Simulation summary

Compound & Space group & Functional & Result \\
\hline
Rb3Y3ZrTe8 & R-3m & r²SCAN+rVV10 & average Bader charge of Rb 0.79 e; average Bader charge of Y 1.87 e; average Bader charge of Zr 1.88 e; average Bader charge of Te -1.23 e \\
MnFeZnGa & I-4m2 & r²SCAN & average Bader charge of Mn 0.38 e; average Bader charge of Fe -0.01 e; average Bader charge of Zn -0.15 e; average Bader charge of Ga -0.21 e \\
YCu2Al & P63/mmc & r²SCAN & average Bader charge of Y 1.67 e; average Bader charge of Cu -1.33 e; average Bader charge of Al 0.98 e \\
PbPa2O6 & P-3m1 & r²SCAN & average Bader charge of Pb 1.48 e; average Bader charge of Pa 2.97 e; average Bader charge of O -1.24 e \\
NiNbO4 & C2/m & r²SCAN+U & average Bader charge of Ni 1.52 e; average Bader charge of Nb 2.83 e; average Bader charge of O -1.09 e \\
Rb2Au3 & Immm & r²SCAN & average Bader charge of Rb 0.75 e; average Bader charge of Au -0.50 e \\
MnCoAl2 & P4/mmm & r²SCAN & average Bader charge of Mn -0.64 e; average Bader charge of Co -2.32 e; average Bader charge of Al 1.48 e \\
Nb4CoGa & P4/mcc & r²SCAN & average Bader charge of Nb 0.59 e; average Bader charge of Co -1.33 e; average Bader charge of Ga -1.05 e \\
LiInGaCl5 & C2/c & r²SCAN+rVV10 & average Bader charge of Li 0.92 e; average Bader charge of In 0.81 e; average Bader charge of Ga 1.66 e; average Bader charge of Cl -0.68 e \\
CrO(PO4) & Pnma & r²SCAN+U & average Bader charge of Cr 2.22 e; average Bader charge of P 3.90 e; average Bader charge of O -1.22 e \\
ordered Hf0.5Ti0.5SiO4 & I-4m2 & r²SCAN & average Bader charge of Hf 2.80 e; average Bader charge of Ti 2.42 e; average Bader charge of Si 3.32 e; average Bader charge of O -1.48 e \\
Mg8IrZn2 & Imm2 & r²SCAN & average Bader charge of Mg 1.40 e; average Bader charge of Ir -5.05 e; average Bader charge of Zn -3.06 e \\
Nb2VGe6 & C222 & r²SCAN & average Bader charge of Nb 0.95 e; average Bader charge of V 0.96 e; average Bader charge of Ge -0.48 e \\
Sr3SnBr8 & C222 & r²SCAN+rVV10 & average Bader charge of Sr 1.59 e; average Bader charge of Sn 1.18 e; average Bader charge of Br -0.74 e \\
Hf4ZrCu & P4/mmm & r²SCAN & average Bader charge of Hf 0.34 e; average Bader charge of Zr 0.14 e; average Bader charge of Cu -1.25 e \\
CaP4O11 & P21/c & r²SCAN & average Bader charge of Ca 1.71 e; average Bader charge of P 3.87 e; average Bader charge of O -1.56 e \\
CaAcAgTe3 & P21/m & r²SCAN+rVV10 & average Bader charge of Ag 0.04 e; average Bader charge of Ca 1.47 e; average Bader charge of Ac 1.91 e; average Bader charge of Te -1.14 e \\
Y5Sn2Sb2 & Cmce & r²SCAN+rVV10 & average Bader charge of Y 1.56 e; average Bader charge of Sn -1.97 e; average Bader charge of Sb -1.92 e \\
CuGaF6 & R-3 & r²SCAN & average Bader charge of Cu 1.82 e; average Bader charge of Ga 2.23 e; average Bader charge of F -0.68 e \\
YRhSn2 & Cmcm & r²SCAN & average Bader charge of Y 1.64 e; average Bader charge of Rh -1.21 e; average Bader charge of Sn -0.21 e \\
Ca2Mn12P7 & P-6 & r²SCAN & average Bader charge of Ca 1.36 e; average Bader charge of Mn 0.61 e; average Bader charge of P -1.43 e \\
Fr2NaTlF6 & Fm-3m & r²SCAN & average Bader charge of Fr 0.94 e; average Bader charge of Na 0.91 e; average Bader charge of Tl 1.89 e; average Bader charge of F -0.78 e \\
Ba2ZnBiAs & Cmc21 & r²SCAN+rVV10 & average Bader charge of Ba 1.27 e; average Bader charge of Zn 0.22 e; average Bader charge of Bi -1.32 e; average Bader charge of As -1.44 e \\
BaMg5Ge2 & Immm & r²SCAN & average Bader charge of Ba 1.15 e; average Bader charge of Ge -3.11 e \\
ScNi2Au & P4/mmm & r²SCAN & average Bader charge of Sc 1.60 e; average Bader charge of Ni -0.29 e; average Bader charge of Au -1.01 e \\
ThPd2Si2 & I4/mmm & r²SCAN & average Bader charge of Th 1.89 e; average Bader charge of Pd -0.81 e; average Bader charge of Si -0.14 e \\
NbMoCo & Fddd & r²SCAN & average Bader charge of Nb 0.81 e; average Bader charge of Mo 0.16 e; average Bader charge of Co -0.97 e \\
SrZnIn6 & P4/mmm & r²SCAN & average Bader charge of Sr 1.42 e; average Bader charge of Zn -0.24 e; average Bader charge of In -0.20 e \\
NaU3O5S3 & P-62m & r²SCAN & average Bader charge of Na 0.86 e; average Bader charge of U 2.65 e; average Bader charge of O -1.13 e; average Bader charge of S -1.04 e \\
Eu2Zn(BO3)2 & C2/m & r²SCAN & average Bader charge of Eu 1.61 e; average Bader charge of Zn 1.41 e; average Bader charge of B 2.39 e; average Bader charge of O -1.57 e \\
Cs2TaCl6 & Fm-3m & r²SCAN+rVV10 & average Bader charge of Cs 0.88 e; average Bader charge of Ta 2.30 e; average Bader charge of Cl -0.68 e \\
MnCuZnGa & Pmmm & r²SCAN & average Bader charge of Mn 0.49 e; average Bader charge of Cu -0.29 e; average Bader charge of Zn -0.02 e; average Bader charge of Ga -0.18 e \\